First-principles data

LAK on r2SCAN geometries predicts that an H atom (of a hydroxyl; nearest O at 0.972 and 2.37 Å; its O has In at 2.13 Å (which has 6 O), In at 2.13 Å (5 O)) at interstitial H (charge +1; as a hydroxyl; nearest metals In at 2.6 Å, In at 2.7 Å, Zn at 2.8 Å, Zn at 3.0 Å and In at 3.1 Å) in underdense amorphous InGaZnO4 of density 5.53 g/cm³ (remark: such values missed their lab check, which had only other elements; a learned potential made the glass) has a quadrupole coupling C_Q of ²H of 0.281 MHz and a field-gradient asymmetry η of 0.07.